Computed values

* bare Mo(110), surface Mo atom (bonded to 10 Mo, and to N and Sn of the adsorbate; 0.2 Å above the adsorbate-free surface's top heavy atom; one of 3 alike) beside reacted Sn(NMe2)4 (split into C4H12N2Sn (on Mo) and 2 × C2H6N (on Mo)), coverage 0.89 per nm²: r2SCAN ΔSCF on r2SCAN+rVV10 geometries (remark: its lab check passed, but had no case like this; other products may be lower) E_B(Mo 3d5/2) (E_F = 0, calibrated to one experimental line) 227.78 eV, Mo 3d5/2 binding energy shift relative to the substrate peak -0.11 eV, initial-state part of BE(Mo 3d5/2) − BE(substrate Mo 3d5/2) 0.00 eV, Mo 3d5/2 final-state shift vs. the substrate line -0.11 eV
* Mo(110)/m-HfO2(010)/Mo(110) (+5.6 O/nm²), mean line of the regular Mo atoms inside the electrode in a stack: PBEsol ΔSCF on r2SCAN geometries (remark: one small model of the interface) E_B(Mo 3d5/2) relative to E_F, calibrated to one measured peak 228.18 eV
* 4H-SiC(0001), with one OH on each top Si atom, Mo atom (in ClMoO2; bonded to 2 O and Cl, and to 3 O of the surface) of the adsorbed product of the step O-H* + MoO2Cl2 → O-MoO2Cl* + HCl, coverage 1.02 per nm²: HSE06 ΔSCF on r2SCAN+rVV10 geometries (remark: its lab check passed, but had no case like this; an idealized termination; its calibration, in a metal, may not carry over; the product may have lower forms; less sure, as electrons probably drifted into a level that the hole pulls down; functionals disagree widely; less sure for a transition metal in a compound) Mo 3d5/2 core-level binding energy (CLBE, from the surface's pre-adsorption vacuum level, aligned to one measured peak) 237.80 eV